Calculated properties

| compound | space group | case | theory | remark | result |
|---|---|---|---|---|---|
| Sn2STe | P4/mmm | on the lattice of Ge2STe | HSE03 | - | theoretical band gap 0.00 eV |
| TiNbMo4 | P2/m, no. 10 | - | PBE | - | density of states within about 0.2 eV of the Fermi level 0.777 states/eV per atom |
| Sb4S3Se3 | - | sheet, +1% biaxial strain in its plane | HSE06 | - | theoretical band gap 1.54 eV |
| aluminium vanadate (AlVO4) | I-4m2, no. 119 | +0.5% (100) biaxial strain | PBE | - | theoretical band gap 0.57 eV |
| Sr2GaTaO6 | I4/m | -1% biaxial strain in the (001) plane | mBJ | - | mean electron mass 1.68 m_e |
| BaPdCdCu | F-43m, no. 216 | - | SevenNet-0 (machine-learned potential) | - | volume 23.6 Å³/atom |
| Sr2OI2 | Cmmm, no. 65 | - | revPBE | doubtful | hole mass (harmonic mean over directions) 0.581 m_e |
| manganese titanate-II | - | +3% biaxial (0001) strain at constant perpendicular cell length | r2SCAN | doubtful | mean electron mass 2.32 m_e |
| AgIn2 | P6/mmm, no. 191 | - | PET-OMAD-S (machine-learned potential) | - | energy of formation 0.14 eV/atom |
| LuYSi2O7 | C2/c, no. 15 | - | r2SCAN | - | energy of formation -3.54 eV/atom |
| sodium carbonate (Na2CO3) | C2/m, no. 12 | +3% biaxial (001) strain at constant perpendicular cell length | mBJ | doubtful | mean electron mass 4.18 m_e |
| CoPtGeSi | P21 | - | PBE | - | density of states within about 0.2 eV of the Fermi level 0.394 states/eV per atom |